## Ge1 H2 Si2 Sn1 [No. 156]
r²SCAN+rVV10 results
formation energy: 0.12 eV per atom